First-principles data

Compound  Space group  System  Method  Remark  Total energy with respect to the Fmm2-ordered phase [meV/atom]
Zn2Cd2SeTe3  Fmm2  C2 order  PBEsol  -  -0.025
In3AlP2Sb2  Pm  -  HSE06  doubtful: it includes the strain energy of another functional's geometry  11.76
CdAg2SiSe2Te2  Cm  -  sX-LDA  doubtful: it includes the strain energy of another functional's geometry  -4.271
Li2HgSiS2Se2  C2  -  HSE06  -  0.319
AgAuAl  Cmcm  -  TM  doubtful: it includes the strain energy of another functional's geometry  -12.66
Cu2HgSnS2Se2  C2  -  optPBE-vdW  doubtful: it includes the strain energy of another functional's geometry  1.090
Cu2CdSnS2Se2  Amm2  -  HSE06  -  -0.768
Na4C4P3N  Fmm2  C2 order  HSE06  -  -4.282